crystal	symmetry	system	functional	remark	lowest stable charge [e]
4H-SiC	-	substitutional Ca impurity at the Si site (Ca_Si), 2a site, CN = 4 (C), d_avg = 1.88 Å	DD-RSH-CAM	a further charge may be stable	-2
trigonal Te	P3121	C on Te's site	r2SCAN+rVV10 with HSE06 band edges	a further charge may be stable; a charge may not be stable; this method missed its lab check	-2
ordered Hf0.5Zr0.5O2	P-1	substitutional Si impurity at the Zr site (Si_Zr), atomically ordered alloy	DD-RSH-CAM	-	-2
t-ZrO2	-	Si in an interstitial position (Si_i)	DD-RSH-CAM	a further charge may be stable; a lower state may be missing; the guest may have taken a host atom's site; this method missed its lab check	0.00
alpha-Si3N4	P31c	Au on Si's site, on the 6c site with 4 N neighbours at a mean 1.74 Å	r2SCAN with HSE06 band edges	-	-3
YAG (Y3Al5O12)	-	substitutional Zr impurity at the Al site (Zr_Al), 16a site, CN = 6 (O), d_avg = 1.92 Å	DD-RSH-CAM	a lower state may be missing; the carriers may be the host's own; a charge may not be stable; a further charge may be stable; this method missed its lab check	-1
α-quartz GeO2	P3121	Ru on Ge's site	DD-RSH-CAM	-	-3
2H-WS2	P63/mmc	Fe on W's site	DFT-HSE06	a charge may not be stable; this method missed its lab check	-4
2H-WSe2	P63/mmc	Al in an interstitial position (Al_i)	DFT-HSE06	a lower state may be missing; a further charge may be stable; this method missed its lab check	0.00
alpha-GeSe	Pnma	Mg on Ge's site	r2SCAN+rVV10 with HSE06 band edges	a charge may not be stable; a further charge may be stable	-2
cubic diamond (C)	-	Si in an interstitial position (Si_i)	DFT-HSE06	a lower state may be missing; a charge may not be stable; this method missed its lab check	-2
ferroelectric LiNbO3	R3c	Mo in an interstitial position (Mo_i)	r2SCAN with HSE06 band edges	a lower state may be missing; a further charge may be stable	0.00
wurtzite AlN	P63mc	As on N's site	DD-RSH-CAM	a further charge may be stable; a charge may not be stable	-1
cubic GaP	-	substitutional Na impurity at the Ga site (Na_Ga)	DFT-HSE06	-	-2
Al7BN8	Cm	Mg in an interstitial position (Mg_i), atomically ordered alloy	DD-RSH-CAM	a lower state may be missing; the guest may have taken a host atom's site; the carriers may be the host's own; a further charge may be stable; this method missed its lab check	0.00
hexagonal La2O3	P-3m1	substitutional Er impurity at the La site (Er_La)	DD-RSH-CAM	a further charge may be stable	-1